Calculated properties

formula, space group, theory, mixing energy relative to GaB2NAs2 and GaAl2NAs2 in the P3m1 structure [meV per atom]
Ga2AlB3N2As4, Cm, DFT-r2SCAN, 105.8